First-principles data

Within ωB97M-V/SMD//B3LYP-D4, the second transition state in the aqueous cleavage of the Si-O bond of SiF3-OB(OH)3⁻ (a cluster model of borosilicate glass) by water (helped by H3PO4) (3 further explicit waters, etchant at 1 mol/L, associative path; at this point: H transfer) is found to have a WBI of the Si–O bond to the leaving group of 0.71, an IAO partial charge of the central Si of 2.00 e and a net atomic charge of the leaving O from IAO population analysis of -0.88 e.